| compound | space group | functional | bulk modulus [GPa] |
|---|---|---|---|
| Hg<sub>2</sub>Cd<sub>3</sub>STe<sub>4</sub> | #160 | PET-OMat-S (machine-learned potential) | 36 |
| CdCu<sub>2</sub>SiS<sub>3</sub>Se | #8 | DFT (PBEsol) | 81 |